Computed values

Within r2SCAN+U, VBr2Cl (space group Fddd) is found to have a total magnetic moment per atom of 0.00 μB per atom. Li2IrSi3 (space group P63/mmc) was studied in DFT (r2SCAN), where its G-modulus equals 77 GPa and its Young modulus equals 192 GPa. Lu2Mn3Fe (space group Ama2) was studied in DFT (r2SCAN), where its D_calc equals 8.87 g/cm3, its cohesive energy of the solid equals 3.88 eV per atom and its Fermi-level density of states equals 1.017 per eV per atom. Within r2SCAN+rVV10, Lu(IO3)(SO4) (space group P-1) is found to have a total magnetic moment per atom of 0.00 μB per atom. hexagonal close-packed Re was studied in DFT (r2SCAN), where its bulk modulus B0 equals 388 GPa. Experiment gives it a bulk modulus of 360 GPa (hcp). WCoSi (space group P4122) was studied in DFT (r2SCAN), where its G-modulus equals 159 GPa and its Young modulus equals 403 GPa. Within DFT (r2SCAN), Ca(OH)Cl·5H2O (space group C2) is found to have a volume of 8.2 A^3/atom. Within DFT (r2SCAN), ZrNi3Au2 (space group R3m) is found to have a volume of 14.3 A^3/atom. Ta3VCo3 (space group P6/mmm) was studied in DFT (r2SCAN), where its volume equals 13.6 A^3/atom. Within r2SCAN+rVV10, Na2ZnSe2 (space group Ibam) is found to have a D_calc of 3.87 g/cm3 and a cohesive energy of the solid of 2.97 eV per atom. Within DFT-PBE, Ag2O (space group C2/m) (no spin) is found to have a D_calc of 8.51 g/cm3, a cohesive energy of the solid of 2.72 eV per atom and a Fermi-level density of states of 0.26 per eV per atom. In experiments on Ag2O (Pn-3m), the cohesive energy is 849.32 kJ/mol (298 K). In experiments on Ag2O (cubic, Pn-3m), the density is 7.22 g/cm³ (298 K). Na3MnCr3O8 (space group R-3m) was studied in r2SCAN+U, where its theoretical minimum direct band gap equals 1.83 eV. Ta5Zn18 (space group P-3m1) was studied in DFT (r2SCAN), where its enthalpy of formation equals -0.05 eV per atom. Within r2SCAN+rVV10, TaNbSe4 (space group P-6m2) is found to have a volume of 22.3 A^3/atom. Ca2Cu6P5 (space group I4/mmm) was studied in DFT (r2SCAN), where its enthalpy of formation equals -0.55 eV per atom. LiCr2SbO6 (space group Pmn21) was studied in DFT (r2SCAN), where its D_calc equals 5.27 g/cm3 and its cohesive energy of the solid equals 4.93 eV per atom.